DFT results

[DFT-r2SCAN] BaLaIn (space group P4/nmm, tetragonal): unscreened Drude plasma energy = 2.13 eV, lowest principal unscreened plasma frequency = 1.07 eV, energy of the lowest plasmon mode = 9.10 eV, solar absorptance αs (opaque) = 47 %, daylight transmission at 10 nm thickness = 27 %, spectral width of the hyperbolic regime = 0.00 eV